DFT results

- orthorhombic CrFePd5Pt (space group Amm2): MS-PBEl (remark: doubtful: it includes the strain energy of another functional's geometry) energy of mixing ΔE_mix (reference states: CrFePt6 and CrFePd6, both in space group P4/mmm) -8.848 meV atom⁻¹